DFT results

We ran r2SCAN+rVV10 on a sheet of MnTe2 in P-3m1 (1 layer) and found that its cleavage energy is 0.44 J/m². When a two-dimensional (2D) nanosheet of Sc₂Se₃ in No. 166 (1 ML) is calculated with r2SCAN+D3(BJ), the cleavage energy is 0.33 J/m². We ran rVV10 on a two-dimensional (2D) nanosheet of GeI₂ in No. 186 (2-layer) and found that its cleavage energy is 0.29 J/m². When a two-dimensional (2D) nanosheet of Pt₂ZrS₂Se₄ in No. 8 (2-layer) is calculated with r2SCAN+D3(BJ), the cleavage energy is 0.42 J/m².